triclinic Ca2LaRuO6 [#2] by r2SCAN → Θ_CW -87 K
double perovskite Sr2FeSbO6 [#14] by r2SCAN → Θ_CW -292 K
hexagonal Hf3MnAl3Ge2 [#189] by r2SCAN (remark: With all its spins parallel, the crystal lies 2.8 meV per spin above this order in r2SCAN, which is far less than in the model. So its spins don't follow the model, and none of these values can be relied on) → Θ_CW -166 K
monoclinic CuZn2Ta2O8 [#15] by r2SCAN+U → Θ_CW 13 K
monoclinic MnInCl6 [#5] by r2SCAN+U+rVV10 → Θ_CW 5.3 K
Cs2RbTiCl6 [C2/m] by r2SCAN+U+rVV10 → Θ_CW -0.15 K
monoclinic Ni2(TeO3)Cl2 [#11] by r2SCAN+U+rVV10 → Θ_CW -50 K
trigonal Rb2LaGdO4 [#164] by r2SCAN → Θ_CW -21 K